Computed values

## Ti2ZrMoS8 [C2/m]
r²SCAN+rVV10 results
DOS near EF (about ±0.4 eV): 0.292 states/eV per atom
spin polarization around the Fermi energy: 71.87 %
highest spin moment of any atom: 1.322 μ_B

## Hf2WCr3 [R-3m], Cr_Hf^0 center, simulation box of 24 atoms
DFT (LDA) results
remark: doubtful: the run may have ended in a false, metastable or unconverged electronic or spin state
DOS near EF (about ±0.4 eV): 0.810 states/eV per atom
total spin moment per cell: 0.023 μ_B
highest spin moment of any atom: 0.070 μ_B

## Sr3LaPd4 [P4/mmm], neutral Sr vacancy (8-fold site), 32-atom cell
DFT (r2SCAN) results
DOS near EF (about ±0.4 eV): 0.372 states/eV per atom

## La6SnBi [P4/mmm], neutral Bi-on-La antisite (next to 2 Bi, 8 La and 2 Sn), 32-atom cell
r²SCAN+SOC results
DOS near EF (about ±0.4 eV): 1.127 states/eV per atom